Simulation summary

Task: estimate the RPBE result for in-plane diffusion of Cr in the Σ = 7 (321)[-111] symmetric tilt grain boundary of Au (fcc) (remark: the same calculation in r2SCAN missed its lab check).
Answer: energy difference between substitutional Cr and the most stable state of Cr there 0.00 eV, excess energy of the Cr_Au–V_Au defect complex over the most favorable Cr state there 0.24 eV and relative energy of the Cr interstitial or interstitialcy, referenced to the most stable Cr state there 0.52 eV